DFT results

| formula | symmetry | theory | lowest zone-center optical phonon frequency (negative if imaginary) [1/cm] |
|---|---|---|---|
| Fe7Co | P-6m2 | r2SCAN | 83.00 |
| Ti3MoSi4 | Cmc21 | MACE-MPA-0 (machine-learned potential) | 63.40 |
| Sc2HfRu3 | P4/mmm | MACE-MPA-0 (machine-learned potential) | 77.13 |
| TlCrOsO6 | P312 | PET-OMat-S (machine-learned potential) | 51.62 |
| Ir2CoAl4 | R-3m | SevenNet-l3i5 (machine-learned potential) | 69.18 |
| SrCa2Ir | Cmcm | PBEsol | 50.94 |
| NbMnIrAl | F-43m | r2SCAN | 201.8 |
| RbKN4 | C2/m | PBEsol | 97.04 |